r2SCAN+rVV10 gives monoclinic KTe6 (space group C2/c, no. 15) an electrons per atom (filled shells, K 3p) of 6.0, a band centre from the Fermi level (filled shells, K 3p) of -14.42 eV, an electrons per atom (filled shells, Te 5s) of 1.9, a band centre from the Fermi level (filled shells, Te 5s) of -11.37 eV, an electrons per atom (filled shells, Te 5p) of 4.1 and a band centre from the Fermi level (filled shells, Te 5p) of -3.01 eV.